r2SCAN+SOC run on AgCuHgPbSe4 (space group I-4) (remark: doubtful: it includes the strain energy of another functional's geometry) finished: E_f = -0.24 eV atom⁻¹
mBEEF run on RbSrMg4 (space group F-43m) finished: E_f = 0.11 eV atom⁻¹
DFT (PBEsol) run on HgAg2I4 (space group I-42m) finished: E_f = -0.42 eV atom⁻¹
rev-vdW-DF2 run on HfTiSe2Te2 (space group P3m1) finished: E_f = -1.02 eV atom⁻¹
RPA@r2SCAN run on SnSi5P6 (space group Cm) finished: E_f = -0.12 eV atom⁻¹
DFT (PBEsol) run on Sc4CS3 (space group Cmmm) finished: E_f = -1.75 eV atom⁻¹
r2SCAN meta-GGA run on Zr2Ir3Al2 (space group R-3m) finished: E_f = -0.90 eV atom⁻¹
r2SCAN+D4+SOC run on Ba3ZnCdSb4 (space group Cm) finished: E_f = -0.93 eV atom⁻¹
HSE06 hybrid DFT run on Pt3Ni2 (space group C2/m) finished: E_f = -0.28 eV atom⁻¹
r2SCAN meta-GGA run on Rb2KPdCl5F (space group Cm) finished: E_f = -1.73 eV atom⁻¹
SCAN run on chalcopyrite AgAlSe2 (remark: doubtful: it includes the strain energy of another functional's geometry) finished: E_f = -0.71 eV atom⁻¹
DFT (PBEsol) run on Mg3N2 (space group P63/mmc) finished: E_f = -0.75 eV atom⁻¹; vs experiment: Mg3N2 (cubic, Ia-3): formation enthalpy = -461.5 kJ/mol (298 K)
DFT (PBEsol) run on ordered In0.6Ga0.4N (space group R3m) finished: E_f = -0.15 eV atom⁻¹
DFT (PBEsol) run on Tl2Na2TiTe4 (space group C222) finished: E_f = -0.48 eV atom⁻¹
DFT (PBEsol) run on NaAgF2 (space group P63/mmc) finished: E_f = -1.80 eV atom⁻¹
MACE-MPA-0 (machine-learned potential) run on Ba3OSe2 (space group P-3m1) finished: E_f = -2.13 eV atom⁻¹